Calculated properties

## güggenite (Cu2MgO3), (010) slab, 4.7 Å thick
r2SCAN results
remark: doubtful: it includes the strain energy of another functional's geometry
surface energy per unit area: 1.6 J m-2

## Sc4HfAl2 (R-3m), (10-11) surface, 8.2 Å film
LDA results
remark: doubtful: it includes the strain energy of another functional's geometry
surface energy per unit area: 1.7 J m-2